[transition-state theory on rev-vdW-DF2//r2SCAN+rVV10] a-HfO2 slab with 6.7 surface OH per nm², reaction O-H* + Hf(NMe2)4 → O-Hf(NMe2)3* + HNMe2 (Hf(NMe2)4 = tetrakis(dimethylamido)hafnium) at a full inhibitor layer of butyltrihydroxysilane (bound by Si(nBu)(OH)3 + OH* → SiC4H11O3* + H2O; 4.2 per nm²), 10 Pa gas pressure, 1.19 nm² cell (remark: not checked against measurements; from a constrained structure, not a true saddle; one patch of a glass that a learned potential made; other bonds change too; the final products' energy is unknown; the reference layer relaxed to a lower form; with estimated vibrations): log10 of the net rate per site in s⁻¹ at 150 °C, ignoring competing reactions = -70.4, log10 of the net rate per site in s⁻¹ at 250 °C, ignoring competing reactions = -58.0, log10 of the net rate per site in s⁻¹ at 350 °C, ignoring competing reactions = -49.5
[transition-state theory on optB88-vdW//r2SCAN+rVV10] Si(100)-(2×1), with one H on each dimer atom, carrying the product of Ru(PhEt)(Et-chd) → Ru(PhEt)* + Et-chd, reaction RuH(PhEt)* + H2 → RuH2(PhEt·H)*, 10 Pa gas pressure, 1.18 nm² cell (remark: not checked against measurements; a lower path may exist; the path runs on past a lower product; the precursor's own reaction is doubtful; the product can fall back, so it assumes a further step that takes 1 s; with estimated vibrations): log10 of the net rate per site in s⁻¹ at 150 °C, ignoring competing reactions = -23.0, log10 of the net rate per site in s⁻¹ at 250 °C, ignoring competing reactions = -20.4, log10 of the net rate per site in s⁻¹ at 350 °C, ignoring competing reactions = -18.7, log10 of the net rate per site in s⁻¹ at 450 °C, ignoring competing reactions = -17.4
[transition-state theory on r2SCAN+rVV10] bare (100) face of copper, reaction HfCp(NMe2)3 → Hf(NMe2)3* + C5H5* (HfCp(NMe2)3 = (cyclopentadienyl)tris(dimethylamido)hafnium), 10 Pa gas pressure, 1.01 nm² cell (remark: this method missed its lab check on sticking probabilities; a higher saddle may lie on the way; crowded by its periodic images; the adsorbed molecule has a nearly broken bond; the product can fall back, so it assumes a further step that takes 1 s; with estimated vibrations): log10 of the net rate per site in s⁻¹ at 150 °C, ignoring competing reactions = -0.4, log10 of the net rate per site in s⁻¹ at 250 °C, ignoring competing reactions = 1.7, log10 of the net rate per site in s⁻¹ at 350 °C, ignoring competing reactions = 1.6, log10 of the net rate per site in s⁻¹ at 450 °C, ignoring competing reactions = -0.7
[transition-state theory on rev-vdW-DF2//r2SCAN+rVV10] a-Si3N4 with 4.3 NH2/nm² and 4.3 NH/nm², reaction N-H* + Hf(NMe2)4 → N-Hf(NMe2)3* + HNMe2 (Hf(NMe2)4 = tetrakis(dimethylamido)hafnium) at a full inhibitor layer of benzoic acid (bound by PhCOOH + NH2* → C7H5O2* + NH3; 4.3 per nm²), 10 Pa gas pressure, 1.16 nm² cell (remark: not checked against measurements; from a constrained structure, not a true saddle; its edge-sharing tetrahedra may be unusually reactive; one patch of a glass that a learned potential made; the final products' energy is unknown; the slab has a lower form; with estimated vibrations): log10 of the net rate per site in s⁻¹ at 150 °C, ignoring competing reactions = -98.4, log10 of the net rate per site in s⁻¹ at 250 °C, ignoring competing reactions = -80.9, log10 of the net rate per site in s⁻¹ at 350 °C, ignoring competing reactions = -68.9
[transition-state theory on rev-vdW-DF2//r2SCAN+rVV10] bare cubic TaN(100), distorted, reaction Mo(C6H6)2 → Mo(C6H6)* + C6H6*, 10 Pa gas pressure, 1.54 nm² cell (remark: this method missed its lab check on sticking probabilities; a lower, reacted state exists; a structure isn't fully relaxed; crowded by its periodic images; from a constrained structure, not a true saddle; its electronic state is in doubt; the ideal slab's distortion is peculiar to this cell; with estimated vibrations): log10 of the net rate per site in s⁻¹ at 150 °C, ignoring competing reactions = 4.2, log10 of the net rate per site in s⁻¹ at 250 °C, ignoring competing reactions = 4.2, log10 of the net rate per site in s⁻¹ at 350 °C, ignoring competing reactions = 4.1, log10 of the net rate per site in s⁻¹ at 450 °C, ignoring competing reactions = 4.0
[transition-state theory on optB88-vdW//r2SCAN+rVV10] 0.25 ML O(hcp)/Ru(0001) in the (2×2) phase, reaction Hf(MeCp)2Me(OMe) → Hf(MeCp)2Me* + OMe* (Hf(MeCp)2Me(OMe) = methoxo(methyl)bis(methylcyclopentadienyl)hafnium), 10 Pa gas pressure, 1.01 nm² cell (remark: r2SCAN+rVV10 missed its lab check on sticking probabilities; a lower path may exist; crowded by its periodic images; the product can fall back, so it assumes a further step that takes 1 s; with estimated vibrations): log10 of the net rate per site in s⁻¹ at 150 °C, ignoring competing reactions = 3.6, log10 of the net rate per site in s⁻¹ at 250 °C, ignoring competing reactions = 0.3, log10 of the net rate per site in s⁻¹ at 350 °C, ignoring competing reactions = -2.2, log10 of the net rate per site in s⁻¹ at 450 °C, ignoring competing reactions = -4.1
[transition-state theory on optB88-vdW//r2SCAN+rVV10] bare (110) face of tungsten, reaction HfCp(NMe2)3 → Hf(C5H5)(NMe2)2* + NMe2* (HfCp(NMe2)3 = (cyclopentadienyl)tris(dimethylamido)hafnium) at a full inhibitor layer of aniline (bound by aniline → C6H6N* + ½ H2; 2.7 per nm²), 10 Pa gas pressure, 1.48 nm² cell (remark: not checked against measurements; a structure isn't fully relaxed; from a constrained structure, not a true saddle; the final products' energy is unknown; with estimated vibrations): log10 of the net rate per site in s⁻¹ at 150 °C, ignoring competing reactions = -37.9, log10 of the net rate per site in s⁻¹ at 250 °C, ignoring competing reactions = -32.0, log10 of the net rate per site in s⁻¹ at 350 °C, ignoring competing reactions = -28.0
[transition-state theory on HSE06-D3(BJ)//r2SCAN+rVV10] amorphous SiO2 with a methylated surface, used as a model of SiOCH, having 2.8 Si-CH3 and 1.4 OH per square nanometer, reaction O-[C3H9Si]* + Mn(iPr-amd)2 → O-Mn(iPr-amd)* + [C3H9Si]iPr-amd (Mn(iPr-amd)2 = bis(N,N'-diisopropylacetamidinato)manganese) at a full inhibitor layer of (dimethylamino)trimethylsilane (bound by SiMe3(NMe2) + H* → SiC3H9* + C2H7N; 0.7 per nm²), 10 Pa gas pressure, 1.45 nm² cell (remark: not checked against measurements; one patch of a glass that a learned potential made; the slab may have a lower form; with estimated vibrations): log10 of the net rate per site in s⁻¹ at 150 °C, ignoring competing reactions = -21.9, log10 of the net rate per site in s⁻¹ at 250 °C, ignoring competing reactions = -19.1, log10 of the net rate per site in s⁻¹ at 350 °C, ignoring competing reactions = -17.1